Computed values

Within r2SCAN, Hf1 La1 O6 Ta1 [No. 163] is found to have a G of 58.3 GPa, a Young's modulus (Y) of 154 GPa, a Poisson ratio of 0.32, a calculated density of 7.65 g/cc, a bulk modulus −V(∂P/∂V) of 134 GPa and a universal anisotropy index (5G_V/GR + KV/KR − 6) of 0.87.
BaMgVF7 [P21/c] was studied in r²SCAN+U, where its G equals 33.0 GPa, its Young's modulus (Y) equals 84.1 GPa, its Poisson ratio equals 0.28, its calculated density equals 4.39 g/cc, its bulk modulus −V(∂P/∂V) equals 62.0 GPa and its universal anisotropy index (5G_V/GR + KV/KR − 6) equals 0.49.